Simulation summary

TASK gives N on O's site with added F near the interface of amorphous SiO2 on amorphous InGaZnO4 (model 2) (3.5 Å into the amorphous InGaZnO4 from interface 1) (remark: one site in one model; one charge is only metastable; includes a wider rearrangement of the stack; an unsure charge correction; the same calculation in HSE06 missed its lab check) a transition level above valence band of amorphous InGaZnO4 (+5/+4) of -1.54 eV.